DFT results

Q: What does transition-state theory on HSE06-D3(BJ)//r2SCAN+rVV10 give for the reaction O-H* + Ru(chd)(CO)3 → O-Ru(CO)3(chd·H)* (Ru(chd)(CO)3 = tricarbonyl(1,3-cyclohexadiene)ruthenium) at a full inhibitor layer of acetic acid (bound by AcOH + OH* → C2H3O2* + H2O; 3.4 per nm²) on OH-terminated amorphous SiO₂ (4.1 OH nm⁻²) (in-plane cell area 1.45 nm², pressure of the gas 10 Pa) (remark: not checked against measurements; one patch of a glass that a learned potential made; the product can fall back, so it assumes a further step that takes 1 s; the slab has a lower form; with estimated vibrations)?
A: The log10 of the net rate per site in s⁻¹ at 150 °C, ignoring competing reactions is -33.8, the log10 of the net rate per site in s⁻¹ at 250 °C, ignoring competing reactions is -30.3 and the log10 of the net rate per site in s⁻¹ at 350 °C, ignoring competing reactions is -27.9.

Q: What does rev-vdW-DF2 give for the reaction N2* → 2 N* on Ni(111)?
A: The N–N distance at the transition state (breaking bond) is 1.73 Å, the rigid-slab imaginary frequency at the first-order saddle point, given as a positive number is 599 cm⁻¹, the net adsorbate charge at the transition state from Bader analysis is -1.19 e and the ZPE correction to the forward barrier is -0.07 eV.

Task: estimate the LC-ωPBE-D3(BJ)/SMD//B3LYP-D4 result for the aqueous H₂O₂ + Si(OH)₃(OSiF(OH)₂) reaction that gives SiF(OH)₂(OOH) + Si(OH)₄ (1 M undissociated species in pure water, implicit solvent only) (remark: checked against only a few measurements).
Answer: ΔG of reaction (25 °C) 36.5 kJ/mol

Q: What does DD-RSH-CAM + a hydrogenic model with r2SCAN's band mass give for a bromine substitutional on arsenic in InAs (remark: spin-orbit coupling matters here, and is left out; this method missed its lab check)?
A: The (2+/1+) CTL above the VBM is 0.52 eV, the (2+/1+) CTL below the CBM is 0.01 eV, the (1+/0) CTL above the VBM is 0.53 eV and the (1+/0) CTL below the CBM is 0.00 eV.

Task: estimate the B2GP-PLYP-D3(BJ)//ωB97X-D3(BJ) result for the gas-phase dissociative ionization e⁻ + TaCl5(PMe3) → TaCl4(PMe3) + Cl⁺ + 2 e⁻ (remark: not checked against measurements).
Answer: thermochemical reaction threshold ΔE(0 K) 16.70 eV

Task: estimate the LAK on r2SCAN geometries result for an In atom (bonded to 5 O; 2.16 Å from the defect) at an O vacancy (charge +2; the missing O was bonded to 3 In and 1 Ga; nearest metals Ga at 2.1 Å, In at 2.2 Å, In at 2.6 Å, In at 2.6 Å and Ga at 3.3 Å) in In-Ga-O in the amorphous phase (In:Ga at. ratio 2:1) (remark: such values missed their lab check, which had only other elements; a learned potential made the glass).
Answer: QCC C_Q for In-115 204 MHz

Q: What does rev-vdW-DF2 give for CH₃C adlayer on the Cu(111) surface (A = 0.9 nm²)?
A: The work function at an adsorbate density of 7.8 nm⁻² is 3.39 eV, the mean net charge per adsorbate from Bader analysis, coverage 7.8 per nm² is -0.42 e, the work function at an adsorbate density of 8.9 nm⁻² is 3.35 eV and the mean net charge per adsorbate from Bader analysis, coverage 8.9 per nm² is -0.43 e.

Task: estimate the RPBE on rescaled r2SCAN geometries result for one H atom captured by the Al monovacancy in Al₃Ti (I4/mmm) (lowest in energy of the symmetry-distinct Al sites) (remark: not checked against measurements).
Answer: base-10 logarithm of the number of vacancies per host atom needed to bind half of the hydrogen atoms at 100 °C -8.1, base-10 logarithm of the number of vacancies per host atom needed to bind half of the hydrogen atoms at 400 °C -5.0 and base-10 logarithm of the number of vacancies per host atom needed to bind half of the hydrogen atoms at 800 °C -3.6

Q: What does r2SCAN+rVV10 give for a freestanding AlN thin film with (0001) orientation and 6 cation layers derived from the wurtzite structure (P63mc) (2×2 lateral supercell (A = 33 Å²), Cl⁻ anions added on the positive polar face and H⁺ cations on the negative one, 3 per face) (remark: not checked against measurements; sensitive to the arrangement of H; the k-mesh can miss a band edge)?
A: The electron affinity χ of the positively poled surface, referenced to the bulk conduction band minimum is 3.79 eV and the electron affinity from the bulk CBM at the negative polar surface is -0.64 eV.

Q: What does B3LYP-D4/C-PCM with no outer waters give for HfCl₂(H₂O)₅²⁺ (aq) (distorted pentagonal bipyramidal, singlet)?
A: The maximum harmonic frequency ω_max is 3810 cm⁻¹.

Q: What does r2SCAN give for a molybdenum substitutional on tantalum in Ta₄N₃ (I4/mmm) (ordered alloy, lowest-energy inequivalent site) (remark: not checked against measurements)?
A: The defect formation energy of dissolved Mo, chemical potentials fixed by bulk Mo and bulk Ta is 1.13 eV.

Task: estimate the PBEsol ΔSCF on r2SCAN+rVV10 geometries result for a surface Hf atom (bonded to 3 O and 4 F, and to O of the adsorbate; 2.1 Å below the adsorbate-free surface's top heavy atom) beside intact adsorbed HCOOH on fluorinated (1̄11) face of monoclinic-phase HfO₂ carrying 18.3 fluorine atoms per square nanometer (surface concentration Γ = 0.76 nm⁻²) (remark: its lab check passed, but had no case like this; the surface is metastable, as it has a lower form; its calibration, in a metal, may not carry over; a bond of the surface opens; less sure for a transition metal in a compound).
Answer: Hf 4f7/2 binding energy (referenced to the vacuum level of the adsorbate-free surface, calibrated to one measured line) 24.32 eV

Task: estimate the rev-vdW-DF2 result for Si-terminated tetragonal MoSi₂(112) with subsurface interstitial O (most stable subsurface site at depths of 2.15 to 4.3 Å, 1.2 O per nm²).
Answer: signed vertical distance of O above the clean slab's top atoms -3.44 Å, d_min(O–Si) 1.80 Å, d_min(O–Mo) 2.03 Å and partial charge on O from Bader analysis -1.57 e

Q: What does transition-state theory on r2SCAN+rVV10 give for the reaction [C2F3O2]* + Ru(tmm)(CO)3 → [C2F3O2]Ru(tmm)(CO)2* + CO (Ru(tmm)(CO)3 = tricarbonyl(trimethylenemethane)ruthenium) at a full inhibitor layer of CF3COOH (bound by CF3COOH → C2O2F3* + ½ H2; 6.3 per nm²) on bare (0001) face of ruthenium (in-plane cell area 1.57 nm², pressure of the gas 10 Pa) (remark: not checked against measurements; a higher saddle may lie on the way; a spectator ligand has slipped on or left its metal; with estimated vibrations)?
A: The log10 of the net rate per site in s⁻¹ at 150 °C, ignoring competing reactions is -33.6, the log10 of the net rate per site in s⁻¹ at 250 °C, ignoring competing reactions is -27.5 and the log10 of the net rate per site in s⁻¹ at 350 °C, ignoring competing reactions is -23.2.

Q: What does HSE06 give for Al₃Os₂ (I4/mmm) (remark: not checked against measurements)?
A: The total Fermi surface area, summed over both spins is 17.3 Å⁻², the average Fermi velocity is 7.64 ×10⁵ m/s and the DOS at E_F is 0.204 states/(eV atom).

Task: estimate the LAK result for PtCaSb (Pnma) (r2SCAN-relaxed structure, b < a < c).
Answer: average Fermi velocity 6.10 ×10⁵ m/s